Simulation summary

r2SCAN run on Zr4Co3Ge in Pm finished: plasma frequency ω_p = 2.06 eV, square root of the mean-square Fermi velocity = 2.17 ×10⁵ m/s, ρ·λ = 27.3 ×10⁻¹⁶ Ω m², lowest free-carrier plasma energy = 1.87 eV, maximum Drude plasma frequency = 2.30 eV, resistivity–mean free path product along the best axis = 22.7 ×10⁻¹⁶ Ω m²
r2SCAN run on TiW5 in Cmmm finished: zz component of the Ti electric-field-gradient tensor in its principal axis system = 0.55 ×10²¹ V/m², asymmetry parameter of the electric field gradient at Ti = 0.16, magnitude of e²qQ/h at the Ti site = 3.26 MHz, highest zero-field quadrupole resonance frequency of the Ti nuclei = 0.697 MHz